First-principles data

| formula | case | functional | remark | 0 K thermochemical threshold energy [eV] |
|---|---|---|---|---|
| the gas-phase ion-pair formation e⁻ + MgHCl → MgCl⁺ + H⁻ + e⁻ | - | PBE0-D3(BJ)//ωB97X-D3(BJ) | not checked against measurements | 10.00 |
| gas-phase ion-pair formation e⁻ + Mo(MeCp)(CO)(NO) → Mo(MeCp)(CO)⁺ + NO⁻ + e⁻ | - | ωB97M-V//ωB97X-D3(BJ) | not checked against measurements | 9.13 |
| the gas-phase dissociative ionization e⁻ + Co(SiH3)(CO)4 → Co(CO)4 + SiH3⁺ + 2 e⁻ | - | r2SCAN-D4//ωB97X-D3(BJ) | not checked against measurements; the double hybrid and the other functionals disagree | 10.84 |
| gas-phase dissociative electron attachment e⁻ + BCl2(NEtMe) → BCl(NEtMe)⁻ + Cl | - | B2GP-PLYP-D3(BJ)//ωB97X-D3(BJ) | not checked against measurements | 4.64 |
| gas-phase EI fragmentation RuH2(PF3)4 + e⁻ → [RuH2(PF3)3]⁺ (rearrangement ion) + PF3 + 2e⁻ | - | PBE0-D3(BJ)//ωB97X-D3(BJ) | not checked against measurements | 9.98 |
| the gas-phase dissociative electron attachment e⁻ + ZnH(CF3) → ZnH⁻ + CF3 | - | PBE0-D3(BJ)//ωB97X-D3(BJ) | not checked against measurements | 2.19 |
| the gas-phase dissociative electron attachment e⁻ + CoMe(CO)2 → Co(CO)2⁻ + CH3 | - | CCSD(T)//ωB97X-D3(BJ) | not checked against measurements; a ground state's spin is unsure | 1.12 |
| reaction SeHF(g) + e⁻ → SeF(g) + H⁻(g) | - | PBE0-D3(BJ)//ωB97X-D3(BJ) | not checked against measurements | 2.40 |
| dissociative electron capture by gaseous CF3CF2CH3 to form the CH3CF2⁻ anion and neutral CF3 | parent molecule: 1,1,1,2,2-pentafluoropropane | PBE0-D3(BJ)//ωB97X-D3(BJ) | not checked against measurements | 3.37 |
| ionizing collision of an electron with a free RuF2 molecule producing RuF + F⁺ + 2e | - | CCSD(T)//ωB97X-D3(BJ) | not checked against measurements | 22.67 |
| the gas-phase dissociative electron attachment e⁻ + InBr3(NCMe) → InBr3⁻ + MeCN | NCMe: acetonitrile | ωB97M-V//ωB97X-D3(BJ) | not checked against measurements | -1.57 |
| gas-phase DEA reaction SiClBr + e⁻ → SiCl⁻ + Br | - | B2GP-PLYP-D3(BJ)//ωB97X-D3(BJ) | not checked against measurements | 2.53 |
| dissociative electron ionisation of an isolated MoClBr4 molecule into MoBr4⁺, atomic chlorine and 2 outgoing electrons | - | ωB97M-V//ωB97X-D3(BJ) | not checked against measurements | 10.30 |
| allyl cation formation by electron impact in the gas phase (e + Co(C3H5) → C3H5⁺ + Co + 2e) | - | r2SCAN-D4//ωB97X-D3(BJ) | not checked against measurements | 10.13 |
| gas-phase dissociative ionization e⁻ + SiCl2(thf) → SiCl(thf) + Cl⁺ + 2 e⁻ | thf: tetrahydrofuran | PBE0-D3(BJ)//ωB97X-D3(BJ) | not checked against measurements | 17.35 |
| electron-impact ion-pair formation of Zn⁺ and Br⁻ from gas-phase ZnBr | - | B2GP-PLYP-D3(BJ)//ωB97X-D3(BJ) | not checked against measurements | 7.68 |
| gas-phase dissociative electron attachment e⁻ + YCl2(OiPr) → YCl(OiPr) + Cl⁻ | - | r2SCAN-D4//ωB97X-D3(BJ) | not checked against measurements | 1.71 |
| dissociative electron capture by gaseous Ti(SiH3)Cl3 to form the TiCl3⁻ anion and neutral SiH3 | - | r2SCAN-D4//ωB97X-D3(BJ) | not checked against measurements | -0.11 |
| dissociative electron ionisation of an isolated MoOCl(NH2) molecule into MoCl(NH2)⁺, atomic oxygen and 2 outgoing electrons | - | CCSD(T)//ωB97X-D3(BJ) | not checked against measurements; some of this molecule's thresholds have a large triples correction; a ground state's spin is unsure | 14.30 |
| the gas-phase dissociative electron attachment e⁻ + AlCl2(NMe3) → AlCl2⁻ + NMe3 | - | B2GP-PLYP-D3(BJ)//ωB97X-D3(BJ) | not checked against measurements | -0.81 |
| gas-phase ion-pair formation e⁻ + PhOMe → OPh⁻ + CH3⁺ + e⁻ | parent molecule: anisole | r2SCAN-D4//ωB97X-D3(BJ) | not checked against measurements | 10.41 |
| gas-phase DEA reaction ReO2F3 + e⁻ → ReOF3⁻ + O | - | r2SCAN-D4//ωB97X-D3(BJ) | not checked against measurements | 3.40 |
| formation of the OsO2⁺/F⁻ ion pair in electron collisions with free OsO2F molecules | - | PBE0-D3(BJ)//ωB97X-D3(BJ) | not checked against measurements | 11.68 |
| dissociative electron ionisation of an isolated YCl2 molecule into YCl⁺, atomic chlorine and 2 outgoing electrons | - | ωB97M-V//ωB97X-D3(BJ) | not checked against measurements | 11.46 |